First-principles data

grain-boundary diffusion of C along the (11$\bar{2}$1)[1$\bar{1}$00] symmetric tilt boundary of hcp Ru | RPBE (remark: the same calculation in r2SCAN missed its lab check) | E$_{seg}$ relative to the most stable bulk Ru site (negative = bound): -0.30 eV